Simulation summary

r2SCAN+rVV10 run on Al0.75Sc0.25N with 2.08% cation-site In doping in the layered-hexagonal (h-BN-type) phase, layers held planar, stress-free, one quasi-random Al35Sc12InN48 cell (remark: not checked against measurements) finished: lattice constant a = 3.403 angstrom, c lattice parameter = 4.267 angstrom
transition-state theory on HSE06-D3(BJ)//r2SCAN+rVV10 run on a-Si3N4 surface bearing 4.3 NH2 groups and 4.3 NH groups per nm², TaCl5 adsorbed, 1.16 nm² cell (remark: not checked against measurements; includes a surface proton's move; one patch of a glass that a learned potential made; the slab has a lower form) finished: Arrhenius E_des for intact molecular desorption at 250 °C = 2.20 eV, log10 of the rate constant for non-dissociative desorption in s⁻¹ at 150 °C = -7.8, log10 of the rate constant for non-dissociative desorption in s⁻¹ at 250 °C = -2.8, log10 of the rate constant for non-dissociative desorption in s⁻¹ at 350 °C = 0.6, log10 of the rate constant for non-dissociative desorption in s⁻¹ at 450 °C = 3.0
scalar-relativistic CCSD(T) run on isolated neutral Li–Li atom pair, lowest electronic state found, spin-unrestricted (remark: less sure, as one determinant describes the pair poorly; unlike r2SCAN's) finished: excess of α over β electrons at an interatomic distance of 0.7 Å = 0.00, excess of α over β electrons at an interatomic distance of 0.8 Å = 0.00, excess of α over β electrons at an interatomic distance of 0.9 Å = 0.00, excess of α over β electrons at an interatomic distance of 1 Å = 0.00, excess of α over β electrons at an interatomic distance of 1.1 Å = 0.00, excess of α over β electrons at an interatomic distance of 1.2 Å = 0.00
PBEsol on rescaled r2SCAN geometries (VASP) run on cubic Si (silicon) [Fd-3m], Bi_Si at the (111) extrinsic stacking fault, charge +1, relative to its site in the bulk (remark: not checked against measurements) finished: segregation energy in a cubic-stacked layer 1.2 Å from the fault centre = 0.009 eV, segregation energy in a hexagonally stacked layer 2.0 Å from the fault centre = -0.068 eV
r²SCAN run on non-crystalline In–Ga–Zn oxide with [In]:[Ga]:[Zn] = 5:1:3, In atom (bonded to 5 O at 2.02 to 2.36 Å), defect-free, quenched sample 3 (remark: such values missed their lab check, which had only other elements; a learned potential made the glass) finished: C_Q (e²qQ/h) of ¹¹⁵In = 203 MHz, EFG asymmetry parameter η = 0.76
rev-vdW-DF2 run on Ir(111) with adsorbed Ir(PF3) (remark: this method missed its lab check) finished: formation energy ΔEf with respect to solid iridium and gaseous HF, PH3 and H2 = -1.50 eV
r2SCAN+rVV10 run on single Sb atom on free-standing monolayer 1H-WS2 with a V_WS3 vacancy complex (one W and three neighbouring S, cut from the upper face), at the transition state for passing through finished: signed height from the midplane of the layer, positive above = -1.26 angstrom, atoms-in-molecules (AIM) charge on Sb = 0.66 e, μ_Sb (Hirshfeld) = 0.08 Bohr magnetons, net spin moment = 1 Bohr magnetons, nearest-neighbor Sb–S distance = 2.49 angstrom, nearest-neighbor Sb–W distance = 2.63 angstrom
LAK on r2SCAN geometries run on amorphous InGaZnO4 (cooled at 270 K/ps), O atom (bonded to 2 In and 1 Ga; 2.52 Å from the defect) at an O vacancy holding two H (charge 0; as two H on metals; the missing O was bonded to 2 In and 2 Ga; nearest metals Ga at 1.8 Å, In at 2.1 Å, Ga at 2.4 Å, In at 2.5 Å and In at 3.6 Å) (remark: such values missed their lab check; a learned potential made the glass) finished: C_Q(¹⁷O) = 4.38 MHz